Simulation summary

Task: estimate the rev-vdW-DF2//r²SCAN+rVV10 result for the reaction O-SiH3* + H2O → O-SiH2(OH)* + H2 (co-reactant's ligand exchange; following O-H* + SiH3(NiPr2) → O-SiH3* + HNiPr2; the grafted Si is bonded to one O of the surface) on OH-covered a-SiO2 with 4.1 OH nm⁻² (1.45 nm² cell) (remark: r2SCAN+rVV10 missed its lab check on barriers; one patch of a glass that a learned potential made).
Answer: forward reaction barrier from the adsorbed state 1.15 eV, transition state energy with respect to the isolated reactants 0.52 eV and Ea,rev (from adsorbed products) 1.79 eV

Q: What does HSE06-D3(BJ)//r²SCAN+rVV10 give for the reaction Si-H* + AlMe2(OiPr) → Si-Me* + AlHMe(OiPr) (ligand's swap with surface hydrogen) on Si(100)-2×1 slab with the dangling bond of every dimer atom saturated by one H (1.18 nm² cell) (remark: not checked against measurements)?
A: The barrier height ΔE‡ referenced to the adsorbed reactant state is 1.05 eV, the ETS relative to the separated reactants is 0.37 eV, the activation barrier for the reverse reaction, starting from the adsorbed products is 0.83 eV and the overall activation energy (maximum energy increase from any state to any later state, including desorption) is 1.05 eV.